{"compound": "trigonal InSnSe3", "space_group": "P-31m", "method": "r2SCAN+rVV10", "net spin moment [μB per atom]": 0.00}
{"compound": "tetragonal ZrSiS", "space_group": "P4/nmm", "method": "DFT (PBEsol)", "net spin moment [μB per atom]": 0.00}
{"compound": "triclinic Y16Al15RhO48", "space_group": "P-1", "method": "r2SCAN0", "net spin moment [μB per atom]": 0.00}
{"compound": "orthorhombic GdO(NO3)", "space_group": "Aem2", "method": "DFT (r2SCAN)", "net spin moment [μB per atom]": 0.00}